PBE0-D3(BJ)//ωB97X-D3(BJ) run on gas-phase dissociation HfCp2Cl → HfCpCl + Cp (remark: not checked against measurements; a ground state's spin is unsure) finished: bond dissociation energy (BDE) at 0 K = 4.54 eV
ωB97M-V//ωB97X-D3(BJ) run on Al(OAc)₂ → Al(OAc) + OAc (gas phase) (remark: not checked against measurements) finished: bond dissociation energy (BDE) at 0 K = 3.72 eV
B2GP-PLYP-D3(BJ)//ωB97X-D3(BJ) run on gas-phase dissociation EtCOMe → CH3CO + C2H5, parent molecule: 2-butanone (remark: not checked against measurements) finished: bond dissociation energy (BDE) at 0 K = 3.41 eV
B2GP-PLYP-D3(BJ)//ωB97X-D3(BJ) run on fragmentation of AsF into arsenic and fluorine atoms in the vapor phase (remark: not checked against measurements) finished: bond dissociation energy (BDE) at 0 K = 4.17 eV
PBE0-D3(BJ)//ωB97X-D3(BJ) run on gas-phase dissociation Y(MeCp) → Y + MeCp (remark: not checked against measurements; a ground state's spin is unsure; an atom's spin-orbit lowering may be too small) finished: bond dissociation energy (BDE) at 0 K = 3.89 eV
ωB97M-V//ωB97X-D3(BJ) run on splitting of a free RhH(CO) molecule into neutral Rh(CO) and H fragments (remark: not checked against measurements) finished: bond dissociation energy (BDE) at 0 K = 2.64 eV
CCSD(T)//ωB97X-D3(BJ) run on the gas-phase dissociation BMe3(NCMe) → BMe2(NCMe) + CH3, NCMe: acetonitrile (remark: not checked against measurements) finished: bond dissociation energy (BDE) at 0 K = 2.77 eV
PBE0-D3(BJ)//ωB97X-D3(BJ) run on the gas-phase dissociation SeCl(OiPr) → SeCl + OiPr (remark: not checked against measurements) finished: bond dissociation energy (BDE) at 0 K = 2.30 eV
PBE0-D3(BJ)//ωB97X-D3(BJ) run on gas-phase dissociation Fe(CO)4(CNMe) → Fe(CO)3(CNMe) + CO, CNMe: methyl isocyanide (remark: not checked against measurements; the double hybrid and the other functionals disagree; a ground state's spin is unsure) finished: bond dissociation energy (BDE) at 0 K = 1.60 eV
CCSD(T)//ωB97X-D3(BJ) run on gas-phase dissociation Si(vinyl)Cl2 → Si(vinyl)Cl + Cl (remark: not checked against measurements) finished: bond dissociation energy (BDE) at 0 K = 3.17 eV
CCSD(T)//ωB97X-D3(BJ) run on the gas-phase dissociation PtO3 → PtO2 + O (remark: not checked against measurements; some of this molecule's thresholds have a large triples correction) finished: bond dissociation energy (BDE) at 0 K = 2.03 eV
PBE0-D3(BJ)//ωB97X-D3(BJ) run on gas-phase dissociation MeOH → CH2OH + H, parent molecule: methanol (remark: not checked against measurements) finished: bond dissociation energy (BDE) at 0 K = 3.91 eV
B2GP-PLYP-D3(BJ)//ωB97X-D3(BJ) run on the gas-phase dissociation B(O)Me → BMe + O (remark: not checked against measurements) finished: bond dissociation energy (BDE) at 0 K = 9.31 eV
PBE0-D3(BJ)//ωB97X-D3(BJ) run on splitting of a free GaClI molecule into neutral GaI and Cl fragments (remark: not checked against measurements) finished: bond dissociation energy (BDE) at 0 K = 2.28 eV
B2GP-PLYP-D3(BJ)//ωB97X-D3(BJ) run on gas-phase dissociation Mg(iPr-amd)2 → Mg(iPr-amd) + iPr-amd, iPr-amd: N,N'-diisopropylacetamidinato (remark: not checked against measurements) finished: bond dissociation energy (BDE) at 0 K = 4.74 eV
r2SCAN-D4//ωB97X-D3(BJ) run on splitting of a free InHF₂ molecule into neutral InHF and F fragments (remark: not checked against measurements) finished: bond dissociation energy (BDE) at 0 K = 4.69 eV
B2GP-PLYP-D3(BJ)//ωB97X-D3(BJ) run on Ti(OH)₄ → Ti(OH)₃ + OH (gas phase) (remark: not checked against measurements) finished: bond dissociation energy (BDE) at 0 K = 4.52 eV
PBE0-D3(BJ)//ωB97X-D3(BJ) run on gas-phase dissociation MoMeF3 → MoF3 + CH3 (remark: not checked against measurements) finished: bond dissociation energy (BDE) at 0 K = 2.26 eV
PBE0-D3(BJ)//ωB97X-D3(BJ) run on the gas-phase dissociation Ta(CH2Ph)Cl4 → Ta(CH2Ph)Cl3 + Cl (remark: not checked against measurements) finished: bond dissociation energy (BDE) at 0 K = 3.75 eV
PBE0-D3(BJ)//ωB97X-D3(BJ) run on splitting of a free ZnCl₂ molecule into neutral ZnCl and Cl fragments (remark: not checked against measurements) finished: bond dissociation energy (BDE) at 0 K = 4.32 eV
B2GP-PLYP-D3(BJ)//ωB97X-D3(BJ) run on splitting of a free WOF₂ molecule into neutral WOF and F fragments (remark: not checked against measurements) finished: bond dissociation energy (BDE) at 0 K = 6.20 eV
PBE0-D3(BJ)//ωB97X-D3(BJ) run on gas-phase dissociation HfEtCl → HfCl + C2H5 (remark: not checked against measurements; the spin-orbit correction may lower a closed shell slightly too much) finished: bond dissociation energy (BDE) at 0 K = 2.85 eV
PBE0-D3(BJ)//ωB97X-D3(BJ) run on SiF₃(NH₂) → SiF₃ + NH₂ (gas phase) (remark: not checked against measurements) finished: bond dissociation energy (BDE) at 0 K = 4.90 eV
B2GP-PLYP-D3(BJ)//ωB97X-D3(BJ) run on splitting of a free GaF(OH)₂ molecule into neutral Ga(OH)₂ and F fragments (remark: not checked against measurements) finished: bond dissociation energy (BDE) at 0 K = 5.35 eV